Crystal & System & Functional & Remark & Smallest distance between an copper atom and any aluminum atom [Å] & Shortest Cu-Cu contact [Å] & Expansion normal to the boundary relative to the clean boundary [Å] \\
\hline
Cu-decorated Σ11 (113)[1$\bar{1}$0] STGB of FCC Al & substitutional solute on the Al site, 7.56 atoms nm⁻² & r²SCAN & the solute changed the boundary's structure & 2.57 & 2.82 & -0.32 \\